DFT results

## oxygen interstitial close to the amorphous ZrO2/amorphous SiO2 interface, amorphous ZrO2 layer, 0.8 Å away from interface 1, bonded to 2 oxygen when the charge is +2 and to 3 zirconium when it is -2
r2SCAN results
remark: one site in one model; a metastable level in HSE06; the defect moves or rebonds away from this site; not converged with the cell's size; its depth differs with its charge; the same calculation in HSE06 missed its lab check
transition level above valence band of amorphous ZrO2 (0/-1): 1.30 eV
transition level above valence band of amorphous ZrO2 (-1/-2): 0.53 eV

## an O vacancy near the interface of amorphous ZrO2 on amorphous Al2O3, 0.1 Å into the amorphous Al2O3 from interface 1, at a site bonded to 2 Al + 1 Zr
TASK results
remark: one site in one model; one charge is only metastable; the same calculation in HSE06 missed its lab check
transition level above valence band of amorphous ZrO2 (-1/-2): 4.93 eV